Simulation summary

HSE06 on r2SCAN+rVV10 geometries gives an isolated slab with 8 metal-atom layers built from bulk ferroelectric Pca21 ZrO2 in the (101) orientation (P_s along c, 1 × (Cl⁻ on the + face, H⁺ on the − face) adsorbed per cell of area 37 Å²) (remark: not checked against measurements; sensitive to the arrangement of H; the k-mesh can miss a band edge) an electron affinity from the bulk CBM at the positive polar surface of 2.52 eV and an EA (bulk band edge, negative polar face) of 1.28 eV.
r2SCAN+rVV10 gives an isolated slab with 5 metal-atom layers built from bulk ferroelectric Pca21 Hf0.5Zr0.5O2 in the (111) orientation (polar axis c, Hf and Zr in alternate planes, at +1.5% biaxial strain, with 1 × (OH⁻ added on the positive face and H⁺ added on the negative face) per 47 Å² cell) (remark: not checked against measurements; sensitive to the arrangement of H; the k-mesh can miss a band edge) an electron affinity from the bulk CBM at the positive polar surface of 2.48 eV and an EA (bulk band edge, negative polar face) of 1.79 eV.
r2SCAN+rVV10 gives a free-standing (100) slab of monoclinic (P21/c) HfO2 with 6 cation layers (under -1.5% biaxial strain, clean surfaces) (remark: not checked against measurements; the k-mesh can miss a band edge) an electron affinity (EA) based on the bulk conduction band edge, averaged over the top and bottom surfaces of 3.22 eV.
r2SCAN+rVV10 predicts that a free-standing (101) film of 6 cation layers cut from rutile (P42/mnm) TiO2 (2×1 cell, with 2 × (O added as a peroxide) on each face per 50 Å² cell) (remark: not checked against measurements; the k-mesh can miss a band edge) has an electron affinity (EA) based on the bulk conduction band edge, averaged over the top and bottom surfaces of 5.17 eV.